compound, system, method, remark, ¹¹⁵In nuclear quadrupole coupling constant (C_Q) [MHz]
a-InZnO (In:Zn = 2:1), "In atom (bonded to 6 O at 2.10 to 2.32 Å), defect-free quenched configuration #7", HSE06 on r2SCAN geometries, "such values missed their lab check, which had only other elements; a learned potential made the glass; the sign means little, as η is near 1", -169